Simulation summary

- wurtzite BeO, cobalt substituting for beryllium (CoBe), substitution level 1/36: PBEsol+SOC net spin moment of the cell 2.999 μB, largest spin moment on one atom 2.424 μB, largest orbital moment on one atom, in size 0.145 μB
- IrZn8 in I4/mmm: PET-MAD-S 1.6 (machine-learned potential) (remark: without LO-TO splitting) highest zone-center phonon frequency 191 cm-1
- ZrReS4, neutral rhenium-on-zirconium antisite (ReZr) in a sheet, 36-atom supercell: PBEsol work function 5.6 eV
- L1₁-ordered PtCu, cadmium substituting for platinum (CdPt), 12.5% Cd doping: r2SCAN lattice constant a 2.741 Å, lattice constant c 12.77 Å, mean distance from the doped site to its 12 nearest neighbours 2.713 Å, change in volume per atom 1.718 %
- Ruddlesden-Popper Sr3Fe2O6(1 0 1) surface in I4/mmm, film 7.5 angstroms in thickness: rigid-ion Morse (force field) (remark: not the ground state) surface energy 1.1 J/m2
- ZrAuGa, (11-20)-oriented film, ~9 Å thick, outermost Au replaced by Ag: SOGGA density of states within about 0.2 eV of the Fermi level 0.944 states/eV per atom
- La4IrSe2S in P2/m, neutral iridium vacancy (VIr), 32-atom supercell, referenced to the pure elements: HSE06 (remark: doubtful: it includes the strain energy of another functional's geometry) formation energy 1.8 eV
- Co3PtNi3(0001) surface in P6_3/m, film 8.2 angstroms in thickness: r2SCAN mean distance to the nearest neighbour 2.455 Å, distance between the film's outermost nuclei 6.387 Å, shortest distance between two atoms 2.430 Å